Calculations on tin(II) selenide (P63/mmc) with PET-MAD-S 1.6 (machine-learned potential) (remark: doubtful: it includes the strain energy of another functional's geometry) yield an energy relative to the Pnma structure of 90.02 meV/atom.
Calculations on lithium manganese(II) phosphate (I-4) with PBE+U (remark: doubtful: it includes the strain energy of another functional's geometry) yield an energy relative to the Pnma structure of 20.10 meV/atom.
Calculations on CaF2 (Pmc21) with PBE yield an energy relative to the Pnma structure of 129.9 meV/atom.
Calculations on barium diiodide (P-3m1) with PBE+D3(BJ) yield an energy relative to the Pnma structure of 92.43 meV/atom.
With PBEsol+D3, we obtain for sodium magnesium trifluoride (Pm-3m) an energy relative to the Pnma structure of 43.44 meV/atom.
With rSCAN, we obtain for calcium dihydride (P42/mnm) (remark: doubtful: it includes the strain energy of another functional's geometry) an energy relative to the Pnma structure of 124.3 meV/atom.
Calculations on pyrite iridium disulphide with r2SCAN (remark: doubtful: it includes the strain energy of another functional's geometry) yield an energy relative to the Pnma structure of 119.0 meV/atom.
Calculations on δ-HAlO2 (Pmn21) with MACE-MPA-0+D3(BJ) (machine-learned potential) yield an energy relative to the Pnma structure of 17.78 meV/atom.